Computed values

formula; symmetry; case; functional; remark; surface energy [J/m²]
CrSi2-type tantalum digermanide; -; (0001) surface, 4.5 Å slab; PBE; doubtful: it includes the strain energy of another functional's geometry; 1.51
PtNiSi; F-43m; (110) surface, 5.8 Å slab; PBEsol; -; 1.71
B19′ NiTi; -; (010) surface, 6.0 Å slab; EAM (force field); -; 1.63
ZnSiBi2; R3m; (11-20) surface, 9.0 Å slab; r²SCAN+SOC; doubtful: it includes the strain energy of another functional's geometry; 0.38
Cd2HgS2Se; P3m1; (11-20) surface, 4.3 Å slab; PET-OMat-S (machine-learned potential); -; 0.20
CoNiSi; Pnma; (001) surface, 10.5 Å slab; LDA; doubtful: it includes the strain energy of another functional's geometry; 2.72
ordered MoAs0.5P0.5; Pmc2_1; (010) surface, 19.2 Å slab; PET-OMat-S (machine-learned potential); -; 2.06
TiMo; Cmmm; (100) surface, 4.8 Å slab; LDA; -; 2.99